PET-OMAD-S (machine-learned potential) gives tetragonal Ta2Y3N5O2 in I4/mmm, No. 139 (at 10 GPa) an atomic volume of 12.5 Å³/atom.